First-principles data

formula & system & theory & remark & infrared intensity (per cell, field normal to the surface) [km/mol] \\
\hline
hydroxylated (101) face of α-cristobalite SiO2 with 4.9 OH nm⁻² present as single silanols & band of the O-H stretch of OH bonded to Si (one mode per cell) at the reacting site after the step Hf-O-H* + ZrCl4 → Hf-O-ZrCl3* + HCl (earlier: HfCl4 binds at O-H and loses Cl as HCl, then H2O replaces the grafted group's Cl with OH, releasing HCl (three times)), 1.6 nm² per periodic cell & GGA-PBEsol & not checked against measurements; the product may have lower forms & 1.0 \\